DFT results

When H₂MgHgO₂F₂ in Pm is calculated with LDA, the transverse speed of sound in a polycrystal is 1.988 km/s and the elastic Debye temperature is 310.6 K.